Simulation summary

GGA-PBEsol run on hexagonal NbSi2 in #180, C40 structure, in shear on (0001) along [01-10], other stresses relaxed (remark: not checked against measurements) finished: γ_eng at τ_peak = 20.5 %
GGA-PBEsol run on CoSi in P213, B20 structure, in shear on (001) along [110], other stresses relaxed (remark: not checked against measurements) finished: γ_eng at τ_peak = 23.6 %
GGA-PBEsol run on tetragonal W5Si3 in #140, W5Si3-type structure, in shear on (010) along [001], other stresses relaxed (remark: not checked against measurements) finished: γ_eng at τ_peak = 22.5 %
r²SCAN run on cubic CdS in #216, in shear on (111) along [11-2], other stresses relaxed (remark: not checked against measurements; another distortion may set in much earlier) finished: γ_eng at τ_peak = 43.5 %
r²SCAN run on cubic Fe in #229, in shear on (123) along [11-1], other stresses relaxed (remark: not checked against measurements; functionals differ widely for this metal) finished: γ_eng at τ_peak = 17.5 %
RPBE run on GaSb in F-43m, in shear on (111) along [-1-12], other stresses relaxed (remark: not checked against measurements) finished: γ_eng at τ_peak = 26.2 %
r²SCAN run on hexagonal WC in #187, WC-type structure, in shear on (11-20) along [0001], other stresses relaxed (remark: not checked against measurements) finished: γ_eng at τ_peak = 21 %
r²SCAN run on orthorhombic HfO2 in #29, polar orthorhombic structure, axes b < c < a, in shear on (001) along [010], other stresses relaxed (remark: not checked against measurements; the crystal gives way abruptly) finished: γ_eng at τ_peak = 10.9 %
GGA-PBEsol run on tetragonal Sn in #141, white-tin-type structure, in shear on (010) along [001], other stresses relaxed (remark: not checked against measurements; so low a stress is rough, and there may be a later peak; the functionals may not fail in the same way; the crystal gives way abruptly) finished: γ_eng at τ_peak = 7.4 %
r²SCAN run on cubic CoAl in #221, in shear on (110) along [1-11], other stresses relaxed (remark: not checked against measurements; run without spin, though a magnetic state lies lower at the highest stress) finished: γ_eng at τ_peak = 24.5 %
r²SCAN run on HfC in Fm-3m, in shear on (111) along [11-2], other stresses relaxed (remark: not checked against measurements; in r2SCAN an instability sets in before the peak) finished: γ_eng at τ_peak = 42 %
RPBE run on cubic Ag in #225, in shear on (111) along [-1-12], other stresses relaxed (remark: not checked against measurements; in r2SCAN an instability sets in before the peak) finished: γ_eng at τ_peak = 24.5 %
GGA-PBEsol run on cubic Au in #225, in shear on (111) along [1-10], other stresses relaxed (remark: not checked against measurements; so low a stress is rough, and there may be a later peak) finished: γ_eng at τ_peak = 8.8 %
r²SCAN run on orthorhombic Rh2Si in #62, Co2Si-type structure, axes b < a < c, in shear on (010) along [001], other stresses relaxed (remark: not checked against measurements; the functionals may not fail in the same way) finished: γ_eng at τ_peak = 28 %
GGA-PBEsol run on hexagonal Be in #194, in shear on (0001) along [1-100], other stresses relaxed (remark: not checked against measurements) finished: γ_eng at τ_peak = 14 %